Relaxed structures from a DFT study of a Si vacancy near the interface of Al2O3 on Si(001)

They can include metastable forms and reference structures, such as a clean host or a free molecule. Learned potentials proposed many of the starting structures, and made any amorphous part.

A periodic cell (Al54H4O93Si103, charge +2), relaxed in r2SCAN:
254
Lattice="10.8885 0 0 0 10.8885 0 0.0498 0.3116 31.9149" pbc="T T T"
O 9.737 1.694 0.001
O 1.434 4.237 0.111
O 4.013 7.097 0.136
Si 5.096 5.93 0.532
Si 6.004 10.431 0.501
Si 8.364 2.589 0.551
Si 0.221 5.3 0.55
Si 10.694 0.456 0.674
Si 2.561 3.181 0.719
Si 3.026 8.268 0.726
Si 7.738 8.763 0.655
Si 6.864 1.346 1.849
Si 1.37 6.976 1.824
Si 6.792 6.98 1.85
Si 9.54 4.174 1.895
Si 9.495 9.711 1.887
Si 1.427 1.541 1.976
Si 4.113 4.343 1.992
Si 4.307 9.682 2.012
Si 5.521 2.842 3.166
Si 8.186 5.603 3.18
Si 0.025 8.333 3.189
Si 2.843 0.153 3.25
Si 10.889 2.862 3.32
Si 2.703 5.664 3.305
Si 8.204 0.145 3.352
Si 5.538 8.275 3.383
Si 4.159 1.539 4.605
Si 6.854 4.221 4.579
Si 1.378 4.253 4.631
Si 9.545 6.972 4.567
Si 1.413 9.684 4.584
Si 9.567 1.512 4.686
Si 4.094 6.957 4.672
Si 6.879 9.651 4.711
Si 0.056 0.151 5.988
Si 5.492 0.163 5.995
Si 2.761 2.881 5.951
Si 8.211 2.884 6.004
Si 0.016 5.616 5.955
Si 5.474 5.581 5.967
Si 2.761 8.332 5.996
Si 8.239 8.295 6.021
Si 4.111 4.191 7.342
Si 6.838 6.93 7.34
Si 4.117 9.683 7.349
Si 9.602 9.682 7.349
Si 1.445 1.529 7.361
Si 6.856 1.522 7.36
Si 9.585 4.283 7.37
Si 1.353 6.961 7.35
Si 2.84 5.671 8.624
Si 2.755 0.128 8.714
Si 8.243 0.16 8.691
Si 10.9 2.843 8.695
Si 5.489 2.88 8.706
Si 8.191 5.593 8.718
Si 0.048 8.342 8.72
Si 5.484 8.309 8.685
Si 4.105 1.519 10.017
Si 9.574 6.966 10.031
Si 6.874 9.671 10.036
Si 9.579 1.516 10.126
Si 6.847 4.227 10.073
Si 4.136 6.942 10.101
Si 1.394 9.675 10.102
Si 5.516 0.175 11.382
Si 2.728 2.839 11.37
Si 0.04 5.599 11.35
Si 5.537 5.601 11.448
Si 2.756 8.296 11.431
Si 0.024 0.125 11.484
Si 8.162 2.854 11.451
Si 8.21 8.315 11.463
Si 4.126 4.181 12.666
Si 9.559 4.272 12.686
Si 4.183 9.681 12.678
Si 1.375 1.535 12.791
Si 6.818 1.479 12.844
Si 1.396 6.898 12.761
Si 6.899 6.958 12.858
Si 9.513 9.678 12.862
Si 2.815 5.503 14.028
Si 2.862 11.002 14.049
Si 10.834 2.938 14.077
Si 5.526 8.417 14.121
Si 5.425 2.85 14.164
Si 8.281 5.574 14.222
Si 10.867 8.257 14.159
Si 8.138 0.143 14.292
Si 4.152 6.956 15.268
Si 1.437 9.675 15.339
Si 1.438 4.175 15.382
Si 9.489 1.648 15.53
Si 6.831 4.183 15.51
Si 4.087 1.467 15.564
Si 9.6 6.932 15.68
Si 6.758 9.682 15.73
Si 0.434 0.574 16.427
Si 2.141 2.259 16.594
Si 5.7 5.889 16.646
Si 2.679 8.142 16.614
Si 0.519 5.803 16.771
Si 7.975 8.099 17.038
Si 5.581 0.429 17.123
Si 7.942 2.719 17.054
O 1.559 7.036 17.124
O 6.862 6.897 17.264
O 6.955 1.379 17.507
H 0.101 0.239 17.835
H 4.932 5.307 17.763
O 3.607 8.727 17.78
O 2.207 2.34 18.243
O 0.439 5.04 18.206
O 8.538 8.752 18.387
O 8.279 3.371 18.459
O 5.172 0.379 18.74
Al 1.625 0.852 19.323
Al 1.056 3.631 19.273
O 1.513 10.031 19.256
Al 7.026 0.882 19.44
Al 3.761 8.265 19.447
O 8.786 0.615 19.6
O 2.502 4.667 19.599
O 5.465 7.626 19.562
O 0.34 2.048 19.668
O 5.415 4.714 19.815
Al 1.178 6.052 19.783
O 7.932 5.624 19.859
Al 8.659 9.634 19.94
Al 6.268 6.163 20.036
O 2.269 7.478 19.977
O 10.71 7.213 20.098
Al 7.644 3.788 20.162
O 6.587 2.308 20.312
O 6.912 10.15 20.294
Al 0.877 8.79 20.353
Al 4.436 11.084 20.449
O 2.897 1.047 20.537
Al 9.836 1.599 20.638
Al 3.912 4.433 20.583
O 0.271 4.685 20.576
Al 9.141 6.632 20.715
O 4.299 9.384 20.707
O 10.194 9.644 20.794
Al 6.046 8.693 20.984
O 8.105 8.116 21.087
O 9.079 3.132 21.16
O 4.149 3.039 21.631
O 6.109 6.659 21.771
O 5.255 0.731 21.927
O 10.639 0.936 22.042
O 6.941 4.073 22.049
O 3.421 5.509 22.003
Al 2.818 1.93 22.077
Al 5.863 2.508 22.075
O 1.402 9.218 22.105
Al 10.464 4.439 22.164
O 9.099 5.688 22.239
O 1.536 3.145 22.373
Al 10.661 10.039 22.518
O 6.248 9.148 22.743
Al 4.666 6.48 22.754
O 7.383 1.68 22.906
Al 8.224 8.457 22.897
Al 6.693 10.939 22.927
Al 8.342 3.128 22.978
Al 2.193 4.664 22.991
O 0.738 5.624 23.054
Al 7.244 5.583 23.109
O 10.016 8.313 23.173
O 2.184 0.912 23.341
O 4.002 7.976 23.267
O 8.38 10.231 23.255
Al 2.448 8.781 23.413
Al 0.434 1.801 23.53
O 10.085 3.17 23.451
O 5.308 2.741 23.967
O 5.509 5.576 23.975
Al 10.923 7.007 23.955
O 7.675 7.156 23.961
O 10.772 10.83 24.246
O 7.968 4.355 24.314
Al 5.001 9.188 24.285
O 3.009 4.151 24.445
O 5.763 10.836 24.512
O 1.484 7.856 24.581
Al 4.778 4.217 24.714
O 3.228 9.778 24.715
Al 9.159 10.491 24.847
Al 2.174 0.449 25.093
Al 5.101 1.432 25.094
O 1.055 2.062 25.31
O 10.277 6.164 25.362
Al 8.888 5.073 25.597
O 3.47 1.584 25.694
Al 7.42 7.689 25.653
O 5.731 8.298 25.651
O 8.582 9.052 25.707
Al 2.34 3.156 25.857
O 8.583 0.615 26.198
Al 2.017 8.446 26.209
O 1.463 10.23 26.441
O 4.527 4.359 26.491
O 7.742 6.109 26.453
O 5.898 2.025 26.569
O 1.869 4.903 26.605
O 9.888 4.239 26.821
O 3.49 7.45 26.759
Al 0.294 5.758 26.925
Al 3.427 5.718 27.065
Al 7.376 1.377 27.184
O 0.816 7.531 27.196
Al 5.208 8.125 27.423
Al 8.253 9.762 27.371
O 2.774 2.887 27.726
Al 4.755 2.876 27.684
O 7.267 8.303 27.685
Al 0.429 10.88 27.735
Al 9.685 2.993 27.997
O 9.963 9.739 27.973
O 7.978 2.657 28.184
Al 7.631 6.603 28.178
O 7.074 10.897 28.23
O 10.643 1.541 28.331
O 5.674 6.555 28.27
O 4.696 9.431 28.396
Al 10.662 8.146 28.5
O 9.447 6.909 28.556
O 0.519 5.244 28.699
O 4.459 1.363 28.792
Al 1.924 4.213 28.805
O 3.339 5.291 28.845
O 1.812 10.958 28.942
Al 2.73 1.554 28.951
O 5.62 3.786 28.969
Al 5.474 10.761 29.121
O 7.973 5.236 29.308
Al 5.019 5.409 29.416
Al 7.303 3.645 29.533
Al 9.822 5.423 29.626
O 9.909 3.52 29.697
O 1.672 2.726 29.882
O 0.578 8.585 29.916
Al 10.886 2.096 30.155
Al 1.412 9.958 30.375
O 5.712 10.912 30.855
O 0.401 0.456 31.035
O 5.524 5.57 31.045
O 7.528 3.172 31.169
O 10.284 6.011 31.196
H 8.215 8.685 31.193
O 2.61 9.649 31.538
H 3.416 2.869 31.551

A periodic cell (Al54H4O93Si103, net moment 2 μB), relaxed in r2SCAN:
254
Lattice="10.8885 0 0 0 10.8885 0 0.0498 0.3116 31.9149" pbc="T T T"
O 1.515 4.252 0.059
O 4.073 7.087 0.127
Si 0.281 5.289 0.534
Si 5.146 5.913 0.545
Si 6.04 10.43 0.502
Si 8.403 2.579 0.555
Si 10.734 0.439 0.691
Si 2.62 3.187 0.715
Si 3.075 8.252 0.718
Si 7.778 8.766 0.663
Si 1.419 6.958 1.814
Si 6.913 1.336 1.856
Si 9.603 4.164 1.884
Si 6.846 6.969 1.858
Si 9.534 9.699 1.913
Si 1.468 1.556 1.965
Si 4.174 4.332 2.016
Si 4.343 9.679 2.002
Si 2.882 0.164 3.235
Si 5.61 2.843 3.202
Si 8.252 5.585 3.191
Si 0.074 8.297 3.192
Si 0.043 2.859 3.336
Si 2.752 5.658 3.316
Si 8.247 0.149 3.376
Si 5.577 8.272 3.378
Si 1.459 9.673 4.543
Si 4.209 1.539 4.597
Si 6.975 4.209 4.64
Si 9.597 6.94 4.601
Si 9.611 1.513 4.716
Si 1.421 4.254 4.651
Si 4.152 6.954 4.679
Si 6.915 9.642 4.718
Si 0.106 0.113 5.963
Si 5.536 0.174 6.001
Si 2.811 2.872 5.953
Si 0.08 5.601 6.028
Si 5.532 5.55 5.968
Si 8.275 8.279 6.029
Si 2.797 8.355 5.97
Si 8.377 2.91 6.148
Si 1.471 1.478 7.272
Si 4.136 4.235 7.327
Si 6.892 6.898 7.346
Si 1.436 7.012 7.329
Si 4.151 9.688 7.34
Si 9.622 9.682 7.35
Si 6.888 1.542 7.374
Si 9.844 4.235 7.61
Si 2.754 0.137 8.703
Si 8.232 0.142 8.702
Si 5.476 2.89 8.697
Si 2.722 5.57 8.664
Si 0.054 8.328 8.713
Si 5.484 8.271 8.698
Si 8.263 5.571 8.764
Si 1.101 4.213 9.751
Si 4.074 1.54 10.017
Si 6.823 9.681 10.038
Si 9.495 1.477 10.148
Si 6.831 4.235 10.076
Si 4.089 6.919 10.054
Si 9.528 7.04 10.081
Si 1.377 9.688 10.089
Si 2.546 2.867 11.214
Si 10.878 5.605 11.32
Si 5.467 0.196 11.355
Si 5.482 5.601 11.431
Si 2.728 8.286 11.409
Si 10.881 0.131 11.478
Si 8.129 2.854 11.459
Si 8.152 8.35 11.455
Si 4.026 4.162 12.59
Si 9.499 4.3 12.698
Si 4.143 9.686 12.66
Si 1.355 1.536 12.773
Si 6.767 1.483 12.842
Si 1.335 6.918 12.754
Si 6.85 6.961 12.849
Si 9.471 9.687 12.867
Si 10.8 2.947 14.045
Si 2.772 5.511 13.982
Si 2.808 11 14.032
Si 5.339 2.863 14.112
Si 5.484 8.422 14.098
Si 8.22 5.565 14.221
Si 10.83 8.257 14.158
Si 8.099 0.157 14.285
Si 4.1 6.964 15.239
Si 1.391 9.676 15.345
Si 1.403 4.187 15.357
Si 4.051 1.464 15.546
Si 9.455 1.669 15.516
Si 6.743 4.184 15.496
Si 9.551 6.925 15.685
Si 6.723 9.673 15.72
Si 0.409 0.598 16.411
Si 2.115 2.274 16.564
Si 5.634 5.897 16.633
Si 2.633 8.138 16.6
Si 0.484 5.801 16.755
Si 7.893 2.731 17.021
Si 7.93 8.085 17.03
Si 5.55 0.424 17.091
O 1.528 7.025 17.153
O 6.804 6.888 17.286
O 6.927 1.374 17.502
H 0.1 0.298 17.838
H 4.834 5.357 17.75
O 3.571 8.71 17.775
O 2.178 2.349 18.227
O 0.418 5.033 18.203
O 8.225 3.366 18.445
O 8.481 8.738 18.397
O 5.157 0.37 18.73
Al 1.054 3.623 19.244
Al 1.6 0.852 19.283
O 1.497 10.027 19.269
Al 7.001 0.883 19.401
Al 3.724 8.271 19.438
O 8.764 0.609 19.593
O 2.5 4.666 19.583
O 5.425 7.624 19.585
O 0.326 2.05 19.673
Al 1.158 6.047 19.743
O 5.425 4.698 19.818
O 7.918 5.621 19.854
Al 8.632 9.633 19.929
Al 6.256 6.166 20.016
O 2.244 7.472 19.99
Al 7.603 3.782 20.133
O 10.688 7.206 20.087
O 6.563 2.291 20.312
Al 0.854 8.781 20.346
O 6.889 10.162 20.312
Al 4.42 0.202 20.423
O 2.877 1.051 20.51
Al 9.815 1.599 20.622
Al 3.907 4.426 20.564
O 0.279 4.677 20.573
Al 9.118 6.634 20.699
O 4.268 9.393 20.701
O 10.166 9.631 20.793
Al 6.012 8.707 20.974
O 9.053 3.133 21.144
O 8.08 8.112 21.086
O 4.132 3.036 21.625
O 6.103 6.629 21.771
O 5.216 0.727 21.929
O 10.61 0.931 22.035
O 3.409 5.498 21.992
Al 2.81 1.909 22.06
Al 5.845 2.497 22.064
O 6.921 4.059 22.051
Al 10.441 4.438 22.143
O 1.379 9.212 22.103
O 9.084 5.691 22.229
O 1.523 3.117 22.374
Al 10.642 10.035 22.508
Al 4.654 6.467 22.744
O 6.216 9.138 22.74
O 7.366 1.667 22.898
Al 8.208 8.446 22.889
Al 6.667 10.93 22.91
Al 8.322 3.12 22.96
Al 2.179 4.645 22.971
O 0.724 5.606 23.052
Al 7.225 5.577 23.095
O 9.999 8.304 23.174
O 2.177 0.892 23.333
O 3.985 7.962 23.264
O 8.353 10.218 23.253
O 10.067 3.167 23.434
Al 2.431 8.773 23.403
Al 0.425 1.804 23.508
Al 10.909 6.993 23.946
O 5.299 2.729 23.969
O 5.491 5.571 23.978
O 7.658 7.149 23.958
O 10.755 10.823 24.238
O 7.956 4.348 24.305
Al 4.987 9.175 24.282
O 3.002 4.126 24.42
O 5.742 10.826 24.507
O 1.47 7.844 24.571
Al 4.762 4.206 24.706
O 3.21 9.759 24.721
Al 9.142 10.486 24.837
Al 2.155 0.447 25.088
Al 5.087 1.423 25.096
O 1.047 2.061 25.294
O 10.26 6.154 25.355
Al 8.879 5.056 25.591
O 3.456 1.576 25.704
Al 7.411 7.678 25.651
O 5.721 8.289 25.652
O 8.566 9.047 25.702
Al 2.325 3.164 25.852
O 8.573 0.613 26.188
Al 2.013 8.44 26.194
O 7.734 6.095 26.448
O 1.446 10.222 26.435
O 4.507 4.345 26.486
O 1.864 4.917 26.539
O 5.891 2.019 26.568
O 9.883 4.219 26.812
O 3.483 7.439 26.764
Al 0.296 5.741 26.909
Al 3.402 5.704 27.064
Al 7.372 1.374 27.182
O 0.812 7.518 27.178
Al 5.2 8.111 27.425
Al 8.244 9.752 27.367
O 2.746 2.896 27.74
Al 4.743 2.869 27.683
O 7.269 8.286 27.682
Al 0.426 10.859 27.748
Al 9.692 2.978 28.002
O 9.953 9.722 27.963
O 7.98 2.648 28.187
Al 7.634 6.586 28.177
O 7.069 10.888 28.218
O 10.636 1.518 28.343
O 5.673 6.544 28.273
O 4.702 9.426 28.392
O 9.456 6.885 28.54
Al 10.661 8.13 28.484
O 0.535 5.221 28.677
O 4.449 1.355 28.781
O 3.334 5.279 28.849
Al 1.926 4.191 28.888
O 1.819 10.938 28.933
Al 2.72 1.541 28.952
O 5.62 3.778 28.962
Al 5.475 10.755 29.129
O 7.981 5.222 29.303
Al 5.019 5.401 29.425
Al 7.302 3.636 29.542
Al 9.837 5.407 29.625
O 9.93 3.512 29.69
O 1.669 2.69 29.908
O 0.592 8.577 29.884
Al 10.872 2.07 30.189
Al 1.433 9.934 30.377
O 5.744 10.921 30.848
O 0.426 0.421 31.041
O 5.55 5.548 31.043
O 7.565 3.158 31.165
O 10.342 6 31.171
H 8.261 8.701 31.197
H 3.475 2.878 31.541
O 2.662 9.604 31.493
O 9.821 1.983 31.889

A periodic cell (Al54H4O93Si103, charge -3, net moment 1 μB), relaxed in r2SCAN:
254
Lattice="10.8885 0 0 0 10.8885 0 0.0498 0.3116 31.9149" pbc="T T T"
O 1.504 4.224 0.015
O 4.086 7.05 0.121
Si 0.281 5.266 0.546
Si 6.041 10.397 0.514
Si 8.395 2.55 0.579
Si 5.155 5.877 0.57
Si 10.725 0.4 0.721
Si 2.606 3.169 0.724
Si 3.084 8.211 0.728
Si 7.772 8.724 0.675
Si 1.427 6.927 1.835
Si 6.906 1.297 1.87
Si 9.605 4.135 1.9
Si 6.857 6.925 1.889
Si 9.538 9.64 1.929
Si 1.458 1.531 1.978
Si 4.166 4.3 2.027
Si 4.343 9.648 2.013
Si 2.875 0.131 3.249
Si 5.604 2.814 3.224
Si 8.261 5.545 3.241
Si 0.067 8.231 3.244
Si 2.754 5.626 3.344
Si 8.247 0.099 3.382
Si 0.039 2.83 3.365
Si 5.576 8.238 3.396
Si 4.198 1.509 4.617
Si 1.454 9.639 4.566
Si 9.577 1.478 4.727
Si 6.997 4.139 4.682
Si 1.413 4.245 4.687
Si 9.648 6.826 4.7
Si 4.163 6.922 4.714
Si 6.923 9.591 4.743
Si 0.124 0.12 5.969
Si 5.525 0.132 6.008
Si 2.788 2.836 5.97
Si 5.563 5.517 5.994
Si 2.782 8.313 5.999
Si 8.3 8.227 6.054
Si 8.432 2.902 6.213
Si 0.02 5.385 6.204
Si 6.879 1.524 7.342
Si 1.24 1.682 7.328
Si 4.126 4.222 7.337
Si 1.403 6.948 7.328
Si 6.988 6.796 7.4
Si 4.119 9.687 7.357
Si 9.623 9.686 7.353
Si 10.227 3.61 8.08
Si 2.676 0.228 8.644
Si 8.241 0.176 8.707
Si 5.49 2.889 8.696
Si 2.757 5.6 8.697
Si 0.057 8.321 8.711
Si 5.532 8.267 8.691
Si 8.438 5.378 8.767
Si 1.164 4.26 9.823
Si 9.56 1.749 9.89
Si 4.058 1.555 10.004
Si 6.85 9.7 10.031
Si 6.835 4.264 10.083
Si 4.111 6.969 10.058
Si 9.538 7.008 10.071
Si 1.357 9.748 10.06
Si 2.594 2.924 11.244
Si 5.474 0.218 11.336
Si 10.846 0.29 11.344
Si 8.139 2.862 11.427
Si 5.494 5.645 11.434
Si 0.042 5.658 11.36
Si 2.723 8.349 11.391
Si 8.183 8.369 11.438
Si 4.063 4.196 12.616
Si 1.363 1.57 12.747
Si 9.51 4.323 12.677
Si 4.16 9.714 12.653
Si 6.789 1.51 12.827
Si 1.358 6.98 12.776
Si 6.883 6.99 12.846
Si 9.509 9.776 12.793
Si 2.817 0.146 14.003
Si 10.817 2.979 14.02
Si 2.792 5.553 13.981
Si 5.38 2.888 14.113
Si 10.851 8.341 14.128
Si 5.504 8.444 14.081
Si 8.252 5.594 14.207
Si 8.12 0.187 14.261
Si 4.126 6.995 15.244
Si 1.41 4.226 15.341
Si 1.422 9.712 15.342
Si 4.062 1.496 15.53
Si 9.472 1.705 15.505
Si 6.779 4.216 15.496
Si 9.57 6.985 15.66
Si 6.739 9.703 15.7
Si 0.445 0.649 16.382
Si 2.127 2.317 16.52
Si 5.664 5.929 16.62
Si 2.647 8.166 16.587
Si 0.496 5.85 16.724
Si 5.565 0.449 17.044
Si 7.915 2.759 17.003
Si 7.936 8.115 17.013
O 1.554 7.052 17.19
O 6.82 6.913 17.332
O 6.937 1.405 17.506
H 4.865 5.39 17.742
H 0.148 0.353 17.824
O 3.561 8.75 17.787
O 2.176 2.394 18.208
O 0.415 5.077 18.193
O 8.472 8.758 18.409
O 8.236 3.361 18.459
O 5.189 0.383 18.723
Al 1.592 0.874 19.21
Al 1.066 3.643 19.19
O 1.484 10.046 19.301
Al 6.996 0.905 19.363
Al 3.699 8.299 19.435
O 8.762 0.623 19.594
O 2.508 4.694 19.566
O 5.398 7.636 19.61
O 0.337 2.076 19.676
Al 1.15 6.067 19.697
O 5.444 4.694 19.829
O 7.916 5.629 19.853
Al 8.626 9.656 19.922
Al 6.255 6.181 19.985
O 2.234 7.49 20.012
Al 7.59 3.79 20.109
O 10.679 7.221 20.087
O 6.564 2.292 20.319
Al 0.842 8.791 20.347
Al 4.422 0.229 20.383
O 6.893 10.195 20.351
O 2.875 1.072 20.469
Al 3.906 4.433 20.545
Al 9.821 1.619 20.603
O 0.296 4.69 20.562
Al 9.108 6.652 20.683
O 4.259 9.424 20.697
O 10.148 9.633 20.811
Al 5.997 8.736 20.962
O 9.053 3.152 21.146
O 8.064 8.117 21.088
O 4.123 3.048 21.62
O 6.107 6.607 21.77
O 5.189 0.742 21.926
O 10.588 0.944 22.038
Al 2.811 1.895 22.031
O 3.405 5.497 21.987
Al 5.838 2.502 22.053
O 6.916 4.056 22.057
Al 10.421 4.447 22.109
O 1.363 9.216 22.115
O 9.077 5.708 22.221
O 1.521 3.101 22.373
Al 10.633 10.046 22.509
Al 4.652 6.464 22.731
O 6.193 9.137 22.738
O 7.356 1.667 22.899
Al 8.316 3.12 22.949
Al 8.202 8.443 22.882
Al 6.65 10.931 22.885
Al 2.17 4.638 22.951
O 0.715 5.598 23.05
Al 7.217 5.579 23.08
O 9.988 8.302 23.186
O 2.176 0.887 23.321
O 3.973 7.956 23.261
O 8.334 10.214 23.255
O 10.063 3.185 23.426
Al 2.419 8.764 23.402
Al 0.431 1.833 23.482
Al 10.897 6.981 23.941
O 5.291 2.731 23.973
O 5.478 5.575 23.981
O 7.644 7.15 23.956
O 10.747 10.816 24.24
O 7.949 4.349 24.3
Al 4.978 9.173 24.273
O 2.992 4.119 24.405
O 5.723 10.827 24.495
O 1.46 7.832 24.569
Al 4.745 4.208 24.7
O 3.192 9.749 24.726
Al 9.129 10.485 24.834
Al 2.13 0.448 25.08
Al 5.071 1.423 25.093
O 1.04 2.069 25.277
O 10.248 6.144 25.355
Al 8.872 5.043 25.591
Al 7.399 7.67 25.648
O 5.708 8.284 25.648
O 3.439 1.572 25.705
O 8.547 9.046 25.699
Al 2.314 3.171 25.851
O 8.553 0.615 26.178
Al 2.004 8.436 26.19
O 7.721 6.084 26.443
O 1.43 10.218 26.438
O 4.483 4.336 26.482
O 1.852 4.924 26.503
O 5.876 2.014 26.57
O 9.873 4.201 26.812
O 3.471 7.427 26.766
Al 0.288 5.726 26.909
Al 3.377 5.69 27.074
Al 7.359 1.371 27.186
O 0.802 7.508 27.167
Al 5.188 8.097 27.422
Al 8.227 9.744 27.365
Al 4.724 2.861 27.689
O 7.261 8.27 27.677
O 2.73 2.902 27.755
Al 0.421 10.836 27.775
Al 9.689 2.961 28.015
O 9.934 9.705 27.951
O 7.971 2.64 28.192
Al 7.626 6.569 28.176
O 7.055 10.877 28.21
O 5.661 6.532 28.272
O 10.619 1.493 28.351
O 4.696 9.424 28.371
O 9.454 6.86 28.522
Al 10.647 8.116 28.472
O 0.539 5.206 28.67
O 4.436 1.345 28.777
O 3.322 5.271 28.86
O 1.822 10.92 28.939
Al 2.706 1.531 28.963
O 5.61 3.773 28.956
Al 1.916 4.18 28.966
Al 5.463 10.741 29.142
O 7.979 5.207 29.297
Al 5.011 5.396 29.443
Al 7.288 3.626 29.561
Al 9.837 5.39 29.637
O 9.937 3.502 29.69
O 0.591 8.583 29.849
O 1.648 2.657 29.918
Al 10.849 2.045 30.236
Al 1.435 9.918 30.399
O 5.741 10.894 30.845
O 0.426 0.392 31.05
O 5.566 5.528 31.045
O 7.576 3.132 31.163
O 10.356 5.996 31.164
H 8.228 8.659 31.194
H 3.461 2.867 31.536
O 2.684 9.543 31.466
O 9.815 1.948 31.877
